non-crystalline SiO2 bearing 4.1 surface OH groups per nm², reaction O-H* + O-Ti(OEt)3* → (O)2Ti(OEt)2* + EtOH (later ligand exchange; following O-H* + Ti(OEt)4 → O-Ti(OEt)3* + EtOH; the grafted Ti is bonded to one O of the surface), A_cell = 1.45 nm² | r2SCAN+rVV10 (remark: this method missed its lab check on barriers; may be largely strain; one patch of a glass that a learned potential made) | activation energy E_a 0.58 eV | activation barrier for the reverse reaction, starting from the adsorbed products 0.54 eV | overall E_a (max. rise from any state to a later state, incl. desorption) 1.15 eV
NH2/H-terminated Si(100)-(2×1) (one of each per dimer, all NH2 on one side of the row), etch step (*Si)2(*SiH)Si(NH2) + HBr(g) → (*Si)2(*SiH)SiBr + NH3(g) (HBr replacing NH2), A_cell = 1.18 nm² | r2SCAN+rVV10 (remark: this method missed its lab check on barriers; a higher saddle may lie on the way; a lower path may exist; the saddle covers only a later part of the step) | E_a (from the adsorbed state) 0.53 eV | TS energy relative to isolated reactants -0.54 eV
otherwise H-passivated Ge(001)-2×1 surface, reaction GeH2* → Ge* + H2(g) (elimination from an adsorbed fragment; the group's H leaves with one of its own H atoms) bridging neighbouring atoms of two dimers in one row (Ge and Ge), in-plane supercell area 2.56 nm² | ωB97M-V//r2SCAN+rVV10 (remark: not checked against measurements) | barrier height 1.79 eV | E_a,rev (from adsorbed products) 1.14 eV
beta-Si3N4 (0001) surface, 6.0 NH2/nm² + 6.0 NH/nm², reaction Cr(CO)6 → Cr(CO)5* + CO (neutral ligand's displacement), in-plane supercell area 1.50 nm² | HSE06-D3(BJ)//r2SCAN+rVV10 (remark: not checked against measurements) | E_a from the adsorbed state 1.57 eV | E_TS relative to separated reactants 1.09 eV | E_a,rev (from adsorbed products) 0.97 eV | effective energy barrier including the desorption step (largest climb from any state to any later state) 1.57 eV